Simulation summary

DFT-PBEsol run on BP in No. 194 finished: density of states within about 0.2 eV of the Fermi level = 0.268 states/eV per atom, mean Fermi velocity = 10.49 10⁵ m/s, energy relative to the zinc blende structure = 1115 meV/atom
DFT-PBE run on SrPbGe2O6 in No. 123, +1.5% uniaxial strain parallel to [001] finished: density of states within about 0.2 eV of the Fermi level = 0.013 states/eV per atom
DFT (LDA) run on CaMn2S3 in No. 164 finished: density of states within about 0.2 eV of the Fermi level = 0.629 states/eV per atom, spin polarisation near the Fermi level = 36.39 %, largest spin moment on one atom = 4.059 μB
DFT-r2SCAN run on body-centered cubic K finished: density of states within about 0.2 eV of the Fermi level = 0.702 states/eV per atom, mean Fermi velocity = 8.991 10⁵ m/s, shear modulus (Hill average) = 1.27 GPa, Young's modulus (Hill average) = 3.39 GPa, elastic constant C11 = 3.97 GPa, elastic constant C12 = 3.20 GPa [lab value: shear modulus = 1.3 GPa (bcc), Young's modulus = 3.54 GPa (bcc, 90 K), C11 = 3.7 GPa (300 K), C12 = 3.15 GPa (bcc, single crystal, 295 K)]